{"formula": "ReSTe", "sg": "P-6m2, hexagonal", "case": "at 6 GPa", "xc": "PBE+D3(BJ)", "change in volume [%]": -8.687}
{"formula": "Ge11C", "sg": "Cm, monoclinic", "xc": "DFT-r2SCAN", "density [g/cm³]": 5.389, "mean distance to the nearest neighbour [Å]": 2.301, "lattice constant a [Å]": 16.93, "lattice constant b [Å]": 3.892, "lattice constant c [Å]": 7.791, "β of the conventional cell [°]": 103.2}